| Compound | Symmetry | Method | Result |
|---|---|---|---|
| Ba₃CuPtO₆ | C2/c | r²SCAN | rms displacement along one axis at 0 K (Ba) 0.036 Å; rms displacement along one axis at 0 K (Cu) 0.041 Å; rms displacement along one axis at 0 K (Pt) 0.026 Å; rms displacement along one axis at 0 K (O) 0.058 Å |
| antifluorite disodium sulfide | Fm-3m | r²SCAN | rms displacement along one axis at 0 K (Na) 0.070 Å; rms displacement along one axis at 0 K (S) 0.057 Å |
| CaFeO2 | P-421m | r2SCAN+U | rms displacement along one axis at 0 K (Ca) 0.047 Å; rms displacement along one axis at 0 K (Fe) 0.042 Å; rms displacement along one axis at 0 K (O) 0.058 Å |
| Ag₂Bi₂Al₂S₃Cl₈ | P-62c | r2SCAN+rVV10 | rms displacement along one axis at 0 K (Ag) 0.055 Å; rms displacement along one axis at 0 K (Bi) 0.041 Å; rms displacement along one axis at 0 K (Al) 0.058 Å; rms displacement along one axis at 0 K (S) 0.054 Å; rms displacement along one axis at 0 K (Cl) 0.071 Å |
| Y3AgGeS7 | P63 | r²SCAN | rms displacement along one axis at 0 K (Ag) 0.044 Å; rms displacement along one axis at 0 K (Y) 0.042 Å; rms displacement along one axis at 0 K (Ge) 0.040 Å; rms displacement along one axis at 0 K (S) 0.051 Å |
| Sc₂TeO₆ (scandium tellurate) | P321 | r²SCAN | rms displacement along one axis at 0 K (Sc) 0.041 Å; rms displacement along one axis at 0 K (Te) 0.028 Å; rms displacement along one axis at 0 K (O) 0.054 Å |
| CrS₂ (chromium disulfide) | R3m | r2SCAN+rVV10 | rms displacement along one axis at 0 K (Cr) 0.039 Å; rms displacement along one axis at 0 K (S) 0.047 Å |
| Ca₃Ni₂O₇ | Cmc2₁ | r2SCAN+U | rms displacement along one axis at 0 K (Ca) 0.048 Å; rms displacement along one axis at 0 K (Ni) 0.035 Å; rms displacement along one axis at 0 K (O) 0.059 Å |
| Ba2ScAlS5 | Cmc21 | r2SCAN+rVV10 | rms displacement along one axis at 0 K (Ba) 0.040 Å; rms displacement along one axis at 0 K (Sc) 0.047 Å; rms displacement along one axis at 0 K (Al) 0.053 Å; rms displacement along one axis at 0 K (S) 0.053 Å |
| Ca₃Al₂(SeO₃)₆ | R-3c | r²SCAN | rms displacement along one axis at 0 K (Ca) 0.050 Å; rms displacement along one axis at 0 K (Al) 0.045 Å; rms displacement along one axis at 0 K (Se) 0.038 Å; rms displacement along one axis at 0 K (O) 0.059 Å |
| Ca₆CoN₅ | P6₃/mcm | r²SCAN | rms displacement along one axis at 0 K (Ca) 0.049 Å; rms displacement along one axis at 0 K (Co) 0.040 Å; rms displacement along one axis at 0 K (N) 0.063 Å |
| LaTaO₄ (lanthanum tantalate) | P2/c | r²SCAN | rms displacement along one axis at 0 K (La) 0.032 Å; rms displacement along one axis at 0 K (Ta) 0.027 Å; rms displacement along one axis at 0 K (O) 0.056 Å |
| NaErO₂ | R-3m | r²SCAN | rms displacement along one axis at 0 K (Na) 0.064 Å; rms displacement along one axis at 0 K (Er) 0.030 Å; rms displacement along one axis at 0 K (O) 0.054 Å |
| ordered Cs₀.₅Li₀.₅Cl | P4/nmm | r2SCAN+rVV10 | rms displacement along one axis at 0 K (Cs) 0.050 Å; rms displacement along one axis at 0 K (Li) 0.101 Å; rms displacement along one axis at 0 K (Cl) 0.066 Å |
| RhSbS | P2₁3 | r²SCAN | rms displacement along one axis at 0 K (Rh) 0.032 Å; rms displacement along one axis at 0 K (Sb) 0.032 Å; rms displacement along one axis at 0 K (S) 0.045 Å |
| ZrMoGe | Pnma | r²SCAN | rms displacement along one axis at 0 K (Zr) 0.034 Å; rms displacement along one axis at 0 K (Mo) 0.032 Å; rms displacement along one axis at 0 K (Ge) 0.036 Å |